First-principles data

## rhombohedral AgLaO2 (R-3m, no. 166)
r²SCANh results
magnetic moment: 0.0 μB per atom